## BiIn3S6 in P21/m
PET-OMAD-S (machine-learned potential) results
formation enthalpy: -0.53 eV atom⁻¹

## Cu4Cd2Si2Te3Se5 in Cm
DFT (LDA) results
remark: doubtful: it includes the strain energy of another functional's geometry
formation enthalpy: -0.16 eV atom⁻¹

## Ba3MgGe2 in Ibam
SevenNet-0+D3(BJ) (machine-learned potential) results
formation enthalpy: -0.54 eV atom⁻¹

## Hf3ZrNb2V2N8 in P1
SOGGA results
formation enthalpy: -1.60 eV atom⁻¹

## Cd4SiGe3P4As4 in P1
SevenNet-l3i5 (machine-learned potential) results
formation enthalpy: -0.12 eV atom⁻¹

## InAl4AsSb4 in Imm2
DFT (PBEsol) results
formation enthalpy: -0.14 eV atom⁻¹

## Co7Pd3 in P-6m2
r2SCAN+rVV10 results
formation enthalpy: 0.08 eV atom⁻¹

## Ba2Ti2PN3 in Imma
DFT (LDA) results
remark: doubtful: it includes the strain energy of another functional's geometry
formation enthalpy: -1.62 eV atom⁻¹

## SnPbHgO2Cl2 in Cm
DFT (PBEsol) results
formation enthalpy: -1.02 eV atom⁻¹

## Ba3Mg3CuAu2 in P-62m
AM05 results
remark: doubtful: it includes the strain energy of another functional's geometry
formation enthalpy: -0.31 eV atom⁻¹

## Sc4As3Se in Pm-3m
DFT (PBEsol) results
formation enthalpy: -1.53 eV atom⁻¹

## In2Al3P4Sb in Cm
hybrid DFT (HSE06) results
formation enthalpy: -0.48 eV atom⁻¹